Task: estimate the r2SCAN+rVV10 result for a Co substitutional on Rh (CoRh) (6-fold site) in Yb4Rh7Sb6 in #229 (1-in-14 replacement).
Answer: average DOS within approximately ±0.4 eV of the Fermi level 3.116 states/eV per atom, spin polarization around the Fermi energy 10.29 % and largest on-site spin moment 1.647 μ_B

Task: estimate the PBEsol result for Mn substituting for Mo in TiMoCoAl in F-43m (1 in 8).
Answer: average DOS within approximately ±0.4 eV of the Fermi level 1.181 states/eV per atom, spin polarization around the Fermi energy -1.44 %, total magnetic moment per cell 22.25 μ_B and largest on-site spin moment 2.869 μ_B

Q: What does mBEEF give for Pd3Au2SnAs2 in #8?
A: The average DOS within approximately ±0.4 eV of the Fermi level is 0.370 states/eV per atom.

Q: What does r²SCAN give for YRu2GeP in #107?
A: The average DOS within approximately ±0.4 eV of the Fermi level is 0.352 states/eV per atom.

Task: estimate the r²SCAN result for AgInSn2 in P4/mmm.
Answer: average DOS within approximately ±0.4 eV of the Fermi level 0.391 states/eV per atom

Q: What does HSE06 give for a neutral vacancy on the Mg sublattice (VMg) in MgLaCuZn in #216 (cell size N_atoms = 32)?
A: The average DOS within approximately ±0.4 eV of the Fermi level is 0.418 states/eV per atom.

Q: What does mBEEF give for neutral Sc on the In site (ScIn) (12-fold site) in ScAuIn5 in #123 (cell size N_atoms = 28)?
A: The average DOS within approximately ±0.4 eV of the Fermi level is 0.440 states/eV per atom.

Q: What does HSE06 give for a neutral C interstitial in ZrPd2P2 in P-3m1 (30-atom cell)?
A: The average DOS within approximately ±0.4 eV of the Fermi level is 0.430 states/eV per atom.

Q: What does r2SCAN+SOC give for La2Lu2Te2SeS in P2/m?
A: The average DOS within approximately ±0.4 eV of the Fermi level is 0.428 states/eV per atom.

Task: estimate the PBEsol result for FeCo4Ga3 in #166.
Answer: average DOS within approximately ±0.4 eV of the Fermi level 0.581 states/eV per atom, spin polarization around the Fermi energy 3.58 % and largest on-site spin moment 2.768 μ_B

Q: What does r²SCAN give for a Ta substitutional on Nb (TaNb) in YNb2Al4 in #139 (1-in-8 replacement)?
A: The average DOS within approximately ±0.4 eV of the Fermi level is 0.537 states/eV per atom.

Task: estimate the PBEsol result for neutral interstitial Sr (Sr_i) in SrPdZnGe2 in #119 (cell size N_atoms = 25).
Answer: average DOS within approximately ±0.4 eV of the Fermi level 0.300 states/eV per atom